Relaxed structures from a DFT study of Ge on P's site at the In core of the 90° Shockley partial in InP (F-43m)

They can include metastable forms and reference structures, such as a clean host or a free molecule. Learned potentials proposed many of the starting structures, and made any amorphous part.

The defect in the dipole's cell (GeIn288P287, charge +3), relaxed in r2SCAN:
576
Lattice="20.4103 -20.5032 0.021 22.9027 20.5032 -0.0398 0 0 16.707" pbc="T T T"
P 21.234 -17.526 0.017
In 23.618 -16.648 0.028
P 16.285 -14.111 0.014
P 23.51 -14.094 0.014
In 18.701 -13.253 0.012
In 25.879 -13.175 0.007
P 11.417 -10.694 0.027
In 30.708 -6.411 0.014
In 8.998 -6.349 0.023
P 37.711 -3.926 -0.002
P 8.983 -3.765 0.03
P 30.79 -3.849 0
In 3.997 -2.986 0.022
In 1.153 0.428 0.018
P 36.885 2.925 -0.006
P 7.929 3.079 -0.004
In 39.301 3.835 -0.022
P 31.874 6.349 0.038
P 17.39 6.387 -0.01
P 24.586 6.424 -0.015
In 34.303 7.225 -0.004
In 19.793 7.255 -0.016
In 27.013 7.271 -0.005
P 12.654 9.825 -0.017
P 19.83 9.809 -0.004
P 27.061 9.835 -0.007
In 15.052 10.65 0.025
In 22.23 10.683 -0.014
In 29.484 10.692 0.01
P 22.195 13.243 -0.016
P 29.482 13.266 -0.008
In 17.408 14.033 -0.008
In 24.601 14.099 -0.018
P 24.488 16.658 -0.031
In 19.66 17.491 -0.029
P 3.598 -0.442 0.096
In 8.328 0.566 0.085
In 31.859 3.771 0.108
P 15.018 13.191 0.083
In 33.197 -3.08 0.285
P 33.946 -0.612 0.901
P 36.019 -0.63 1.743
P 15.643 -0.431 1.92
P 12.786 -3.832 2.02
In 15.254 -2.979 2.038
P 30.043 -0.49 1.994
P 22.932 -0.434 2.018
In 18.095 0.42 1.997
In 40.882 0.439 2.048
In 25.377 0.453 1.969
P 18.442 2.962 2.048
P 25.685 2.998 2.048
In 9.043 7.346 2.04
P 17.639 -17.519 2.096
In 20.044 -16.655 2.106
P 19.917 -14.102 2.099
P 27.077 -14.023 2.084
In 15.03 -13.297 2.104
In 22.315 -13.239 2.101
P 15.041 -10.718 2.101
P 22.286 -10.684 2.087
P 29.443 -10.629 2.077
In 17.464 -9.854 2.091
In 31.858 -9.865 2.083
In 10.211 -9.8 2.119
In 24.678 -9.806 2.089
P 17.526 -7.284 2.082
P 24.721 -7.254 2.077
P 31.851 -7.336 2.086
P 10.237 -7.209 2.112
In 12.689 -6.4 2.07
In 19.949 -6.424 2.076
In 27.117 -6.397 2.078
P 20.1 -3.862 2.065
P 5.278 -3.804 2.114
P 27.225 -3.844 2.063
In 36.528 -3.141 2.101
In 22.524 -2.976 2.058
In 29.626 -3.029 2.084
In 7.708 -2.926 2.131
In 4.86 0.446 2.143
In 11.368 0.689 2.056
P 4.405 2.979 2.088
P 11.338 3.196 2.115
In 35.546 3.702 2.08
In 20.857 3.848 2.051
In 28.148 3.824 2.063
In 6.736 3.946 2.08
In 13.767 3.936 2.057
P 35.506 6.298 2.072
P 20.98 6.402 2.07
P 28.229 6.39 2.076
P 13.822 6.465 2.073
In 30.667 7.224 2.13
In 16.231 7.267 2.076
In 23.389 7.28 2.072
P 16.245 9.807 2.105
P 23.436 9.839 2.076
P 30.7 9.807 2.098
In 18.64 10.663 2.083
In 25.85 10.699 2.078
P 18.598 13.213 2.088
P 25.834 13.264 2.072
In 20.986 14.085 2.073
In 28.252 14.128 2.079
P 20.863 16.64 2.059
In 23.252 17.507 2.055
P 22.89 20.055 2.062
In 34.236 -6.525 2.217
P 33.028 2.88 2.247
P 7.38 -0.357 2.263
P 34.176 -3.992 2.408
In 32.351 0.414 2.642
In 28.82 0.432 4.028
In 37.105 0.419 3.993
P 16.444 -3.833 4.147
P 23.684 -3.842 4.148
In 11.612 -2.98 4.126
In 18.907 -2.999 4.147
In 26.089 -2.972 4.148
P 12.306 -0.474 4.09
P 19.296 -0.452 4.086
P 26.427 -0.427 4.112
P 39.592 -0.444 4.062
In 14.69 0.446 4.084
In 21.75 0.438 4.105
P 14.914 2.99 4.121
P 22.042 2.986 4.136
P 36.856 2.96 4.15
In 39.298 3.821 4.136
In 17.314 3.855 4.138
In 24.475 3.858 4.135
P 24.475 16.653 4.146
In 19.659 17.522 4.134
P 21.244 -17.528 4.191
In 23.631 -16.657 4.201
P 16.28 -14.124 4.186
P 23.508 -14.106 4.189
In 18.696 -13.262 4.184
In 25.887 -13.222 4.191
P 11.42 -10.704 4.2
P 18.68 -10.701 4.176
P 25.851 -10.677 4.177
In 13.841 -9.825 4.188
In 21.089 -9.838 4.175
In 28.24 -9.833 4.17
P 21.143 -7.278 4.163
P 28.248 -7.299 4.168
P 13.881 -7.243 4.183
In 30.664 -6.575 4.181
In 16.321 -6.409 4.161
In 23.545 -6.398 4.162
In 9.032 -6.289 4.202
P 30.645 -4.055 4.157
P 37.722 -3.902 4.201
P 9.063 -3.671 4.215
In 3.977 -2.992 4.19
P 3.63 -0.439 4.197
In 1.194 0.429 4.163
P 29.342 2.949 4.175
P 7.849 3.123 4.187
In 10.176 4.086 4.204
P 31.87 6.341 4.243
P 17.4 6.401 4.164
P 24.594 6.418 4.153
P 10.227 6.591 4.152
In 34.305 7.21 4.166
In 12.646 7.327 4.155
In 19.802 7.261 4.158
In 27.02 7.274 4.16
P 19.832 9.812 4.168
P 27.073 9.843 4.163
P 12.645 9.855 4.165
In 15.058 10.632 4.2
In 22.23 10.683 4.164
In 29.497 10.712 4.177
P 22.193 13.239 4.161
P 29.511 13.297 4.165
In 17.409 14.048 4.182
In 24.597 14.095 4.157
In 31.844 3.762 4.331
P 15.038 13.165 4.258
In 32.933 -3.116 4.486
In 8.364 0.622 4.459
P 32.251 -0.629 5.123
In 10.841 0.695 5.782
P 30.169 -0.622 5.939
P 36.139 -0.505 6.138
P 17.536 -7.272 6.243
In 19.958 -6.418 6.248
P 20.107 -3.855 6.23
P 27.19 -3.875 6.248
In 29.587 -3.115 6.231
In 22.53 -2.973 6.236
P 15.758 -0.48 6.197
P 22.896 -0.427 6.214
In 18.225 0.426 6.205
In 40.851 0.422 6.151
In 25.321 0.467 6.22
P 18.459 2.976 6.233
P 25.659 3.008 6.235
P 11.397 3.136 6.211
In 13.776 3.933 6.165
In 20.881 3.852 6.232
In 28.11 3.853 6.234
P 20.986 6.405 6.245
P 13.83 6.461 6.231
In 16.234 7.276 6.25
In 23.397 7.272 6.243
P 25.813 13.239 6.246
In 20.989 14.096 6.246
In 28.227 14.09 6.248
P 20.859 16.654 6.226
In 23.249 17.518 6.231
P 22.895 20.069 6.201
P 17.613 -17.533 6.266
In 20.026 -16.671 6.275
P 19.906 -14.115 6.274
P 27.072 -14.041 6.294
In 15.076 -13.256 6.278
In 22.305 -13.251 6.275
P 15.062 -10.691 6.27
P 22.279 -10.694 6.265
P 29.44 -10.619 6.27
In 31.856 -9.852 6.283
In 10.215 -9.803 6.287
In 17.483 -9.838 6.262
In 24.669 -9.814 6.261
P 24.708 -7.263 6.254
P 31.852 -7.318 6.292
P 10.234 -7.209 6.288
In 12.673 -6.361 6.278
In 27.106 -6.424 6.256
P 5.221 -3.854 6.278
P 12.74 -3.761 6.299
In 36.523 -3.051 6.273
In 7.628 -2.962 6.283
In 15.248 -3.03 6.265
In 4.676 0.433 6.345
P 4.378 2.982 6.285
In 35.642 3.827 6.28
In 6.723 3.92 6.295
P 28.217 6.411 6.256
P 35.556 6.386 6.257
In 30.654 7.251 6.306
In 9.029 7.357 6.253
P 16.246 9.813 6.289
P 23.432 9.828 6.251
P 30.696 9.826 6.273
In 18.645 10.659 6.257
In 25.846 10.678 6.252
P 18.608 13.206 6.261
In 34.247 -6.517 6.361
P 7.067 -0.451 6.385
P 33.216 2.933 6.43
P 34.202 -3.977 6.48
In 33.854 0.46 6.818
P 10.797 -0.39 8.171
P 26.614 -0.417 8.237
In 29.113 0.441 8.179
In 37.383 0.393 8.171
P 13.901 -7.266 8.339
P 21.144 -7.269 8.34
P 28.301 -7.224 8.349
In 16.341 -6.441 8.34
In 23.548 -6.391 8.342
P 16.489 -3.872 8.325
P 23.694 -3.83 8.327
In 18.938 -3.009 8.324
In 11.311 -2.947 8.313
In 26.1 -2.945 8.329
P 19.334 -0.463 8.307
P 39.779 -0.457 8.289
In 21.754 0.443 8.309
In 15.072 0.675 8.281
P 36.885 2.922 8.348
P 22.048 2.989 8.324
P 29.374 2.98 8.302
P 14.9 3.146 8.318
In 39.303 3.829 8.331
In 17.359 3.907 8.325
In 24.475 3.871 8.327
In 10.235 3.984 8.292
P 17.412 6.439 8.343
P 24.587 6.423 8.338
P 10.237 6.507 8.32
In 34.303 7.225 8.349
In 12.645 7.286 8.323
In 19.821 7.28 8.337
In 27.013 7.265 8.349
P 12.651 9.815 8.336
P 19.836 9.827 8.349
P 27.054 9.827 8.346
In 22.236 10.69 8.34
P 22.192 13.247 8.337
P 29.456 13.245 8.346
In 17.407 14.032 8.345
In 24.598 14.097 8.335
P 24.475 16.654 8.323
In 19.661 17.491 8.324
P 21.221 -17.53 8.37
In 23.603 -16.651 8.383
P 16.288 -14.118 8.367
P 23.504 -14.095 8.367
In 18.703 -13.256 8.365
In 25.872 -13.177 8.361
P 11.417 -10.693 8.381
P 18.682 -10.694 8.354
P 25.868 -10.632 8.352
In 13.845 -9.842 8.359
In 21.091 -9.832 8.353
In 28.259 -9.767 8.351
In 8.967 -6.384 8.377
In 30.709 -6.41 8.368
P 37.712 -3.927 8.351
P 8.887 -3.809 8.384
P 30.79 -3.848 8.354
In 3.98 -2.991 8.375
P 3.572 -0.449 8.448
In 1.135 0.423 8.371
In 8.266 0.432 8.436
P 7.925 2.993 8.35
P 31.874 6.349 8.391
In 15.049 10.646 8.378
In 29.476 10.676 8.364
P 15.017 13.188 8.436
In 31.858 3.771 8.462
In 33.198 -3.08 8.638
P 33.947 -0.613 9.255
P 36.021 -0.631 10.097
P 12.741 -3.778 10.323
P 30.041 -0.488 10.348
In 25.374 0.454 10.329
In 11.498 0.681 10.305
P 27.071 -14.04 10.43
P 15.045 -10.725 10.445
P 22.286 -10.684 10.442
P 29.439 -10.625 10.429
In 17.468 -9.857 10.444
In 31.856 -9.868 10.435
In 24.677 -9.804 10.442
P 17.531 -7.287 10.435
P 24.72 -7.251 10.43
P 31.851 -7.338 10.438
In 12.672 -6.372 10.399
In 19.954 -6.424 10.43
In 27.116 -6.394 10.434
P 20.107 -3.859 10.42
P 27.225 -3.841 10.417
In 15.244 -3.021 10.378
In 22.53 -2.972 10.413
In 29.626 -3.028 10.437
P 15.76 -0.469 10.384
P 22.927 -0.428 10.387
In 18.221 0.429 10.401
In 40.884 0.437 10.407
P 4.39 2.975 10.439
P 18.463 2.978 10.412
P 25.684 2.999 10.406
P 11.357 3.17 10.428
In 35.546 3.701 10.433
In 28.148 3.824 10.419
In 6.73 3.923 10.405
In 20.88 3.857 10.413
P 35.506 6.297 10.425
P 20.988 6.409 10.426
P 28.229 6.389 10.432
P 13.824 6.472 10.425
In 16.235 7.274 10.44
In 23.396 7.282 10.428
In 9.027 7.352 10.389
P 23.435 9.839 10.43
In 18.64 10.666 10.44
In 25.848 10.694 10.433
P 18.598 13.215 10.443
P 25.824 13.257 10.427
In 20.986 14.086 10.429
In 28.239 14.115 10.437
P 20.862 16.641 10.415
In 23.251 17.507 10.414
P 22.893 20.055 10.428
P 17.637 -17.522 10.452
In 20.041 -16.657 10.463
P 19.916 -14.104 10.454
In 15.032 -13.303 10.454
In 22.313 -13.24 10.456
In 10.211 -9.801 10.474
P 10.23 -7.208 10.463
P 5.247 -3.821 10.472
In 36.529 -3.142 10.455
In 7.663 -2.934 10.508
In 4.816 0.437 10.507
In 13.772 3.949 10.466
In 30.668 7.223 10.486
P 16.244 9.812 10.46
P 30.7 9.806 10.452
In 34.236 -6.527 10.571
P 7.293 -0.38 10.633
P 33.028 2.88 10.6
P 34.177 -3.994 10.761
In 32.35 0.414 10.994
P 12.345 -0.487 12.337
In 37.105 0.419 12.348
P 39.592 -0.444 12.42
In 28.82 0.432 12.383
P 21.244 -17.529 12.549
P 16.28 -14.125 12.539
P 23.508 -14.106 12.543
In 18.696 -13.262 12.539
In 25.886 -13.223 12.534
P 18.68 -10.701 12.531
P 25.851 -10.677 12.527
In 13.842 -9.829 12.524
In 21.089 -9.838 12.529
In 28.239 -9.833 12.525
P 21.143 -7.277 12.518
P 28.248 -7.299 12.521
P 13.882 -7.247 12.497
In 30.664 -6.575 12.533
In 16.321 -6.411 12.512
In 23.544 -6.398 12.517
P 30.645 -4.056 12.51
P 16.445 -3.835 12.491
P 23.684 -3.842 12.504
In 11.618 -2.992 12.488
In 18.908 -2.999 12.498
In 26.089 -2.972 12.504
P 19.295 -0.451 12.52
P 26.427 -0.427 12.47
In 1.196 0.429 12.536
In 21.75 0.438 12.487
In 14.706 0.457 12.508
P 29.342 2.949 12.53
P 14.917 2.998 12.504
P 22.042 2.987 12.503
P 36.856 2.96 12.504
P 7.847 3.122 12.519
In 39.297 3.82 12.491
In 17.319 3.858 12.507
In 24.475 3.858 12.495
In 10.175 4.079 12.533
P 17.401 6.404 12.522
P 24.594 6.418 12.511
P 10.229 6.586 12.483
In 34.305 7.21 12.52
In 12.646 7.328 12.512
In 19.804 7.263 12.514
In 27.021 7.275 12.516
P 19.832 9.813 12.523
P 27.073 9.843 12.518
P 12.645 9.856 12.518
In 22.231 10.684 12.52
In 29.497 10.713 12.532
P 22.193 13.24 12.517
P 29.511 13.298 12.52
In 17.409 14.048 12.538
In 24.597 14.096 12.515
P 24.476 16.653 12.506
In 19.659 17.522 12.491
In 23.631 -16.658 12.555
P 11.419 -10.705 12.553
In 9.033 -6.287 12.559
P 37.722 -3.902 12.556
P 9.066 -3.668 12.567
In 3.977 -2.991 12.558
P 3.631 -0.438 12.585
P 31.87 6.34 12.598
In 15.059 10.632 12.558
P 15.038 13.165 12.613
In 31.843 3.762 12.685
In 32.933 -3.116 12.838
In 8.376 0.62 12.759
P 32.252 -0.629 13.474
In 10.853 0.69 14.047
P 30.17 -0.624 14.292
P 36.137 -0.505 14.492
In 40.85 0.425 14.51
P 11.39 3.145 14.53
P 17.615 -17.529 14.623
In 20.029 -16.67 14.632
P 19.906 -14.114 14.63
P 27.077 -14.025 14.64
In 15.074 -13.252 14.628
In 22.307 -13.25 14.63
P 15.058 -10.686 14.616
P 22.279 -10.694 14.62
P 29.445 -10.624 14.62
In 10.214 -9.803 14.642
In 17.479 -9.835 14.615
In 24.67 -9.817 14.614
In 31.857 -9.85 14.636
P 17.531 -7.27 14.598
P 24.708 -7.266 14.607
P 31.852 -7.316 14.645
P 10.241 -7.212 14.639
In 12.692 -6.399 14.607
In 19.954 -6.418 14.601
In 27.106 -6.427 14.611
P 20.1 -3.857 14.584
P 27.19 -3.878 14.603
P 5.255 -3.834 14.636
P 12.784 -3.829 14.611
In 29.587 -3.116 14.584
In 15.254 -2.999 14.602
In 22.524 -2.976 14.592
In 36.522 -3.05 14.628
P 22.899 -0.432 14.584
In 18.109 0.421 14.617
In 25.322 0.466 14.58
P 4.391 2.983 14.637
P 18.441 2.964 14.6
P 25.66 3.007 14.593
In 20.86 3.845 14.595
In 35.641 3.828 14.634
In 6.727 3.942 14.619
In 13.774 3.934 14.574
In 28.109 3.853 14.59
P 20.98 6.399 14.602
P 28.217 6.411 14.612
P 35.556 6.387 14.61
P 13.831 6.465 14.584
In 9.045 7.349 14.598
In 16.234 7.272 14.615
In 23.391 7.271 14.599
P 16.248 9.81 14.644
P 23.434 9.829 14.606
P 30.696 9.826 14.627
In 18.645 10.658 14.613
In 25.849 10.685 14.607
P 18.609 13.205 14.616
P 25.825 13.248 14.602
In 20.99 14.096 14.602
In 28.241 14.105 14.606
P 20.861 16.653 14.582
In 23.25 17.519 14.59
P 22.893 20.069 14.567
In 34.247 -6.516 14.715
In 7.675 -2.948 14.661
P 15.653 -0.448 14.658
In 4.728 0.437 14.713
In 30.653 7.251 14.661
P 34.201 -3.976 14.834
P 7.153 -0.423 14.768
P 33.216 2.933 14.783
In 33.852 0.46 15.171
Ge 11.522 -0.36 16.409
In 29.117 0.44 16.532
In 37.379 0.395 16.525
P 39.773 -0.457 16.643
P 26.621 -0.421 16.59
In 14.258 0.49 16.619
In 10.276 3.99 16.646
P 18.678 -10.691 16.708
P 25.871 -10.632 16.706
In 13.847 -9.845 16.713
In 21.089 -9.831 16.706
In 28.265 -9.775 16.703
P 13.902 -7.275 16.695
P 21.14 -7.27 16.694
P 28.303 -7.23 16.702
In 16.335 -6.428 16.694
In 23.546 -6.396 16.695
P 16.475 -3.866 16.678
P 23.692 -3.835 16.68
In 11.467 -2.965 16.678
In 18.92 -3.012 16.678
In 26.098 -2.948 16.683
P 19.31 -0.468 16.665
In 21.727 0.44 16.664
P 14.845 2.999 16.67
P 22.042 2.985 16.678
P 29.375 2.979 16.656
In 17.267 3.835 16.681
In 24.468 3.871 16.681
P 10.251 6.515 16.672
In 12.657 7.296 16.678
